radium gadolinium bismuth oxide Ra2GdBiO6 in R-3, no. 148 by r2SCAN meta-GGA -> sizes of spin moments (with spin-orbit coupling, Gd) 6.80 μB
lanthanum iridium telluride La2Ir2Te in P6_3/mmc, no. 194, Ir-193 Moessbauer spectrometry by r²SCAN+rVV10 -> isomer shift against Ir metal (Ir) 2.25 mm/s
Ba-Ag-In compound Ba3Ag2In4 in C2/m, no. 12 by r2SCAN meta-GGA -> elastic constant (C44) 22.8 GPa, elastic constant (C55) 13.7 GPa, elastic constant (C66) 18.0 GPa, elastic constant (C15) -5.8 GPa, elastic constant (C25) -4.3 GPa, elastic constant (C35) -9.1 GPa
francium calcium telluride Fr2CaTe2 in Ibam, no. 72 by r²SCAN+rVV10 -> electrons per atom (filled shells, Te 5s) 1.9, band centre from the valence band top (filled shells, Te 5s) -9.42 eV, electrons per atom (filled shells, Te 5p) 5.3, band centre from the valence band top (filled shells, Te 5p) -0.79 eV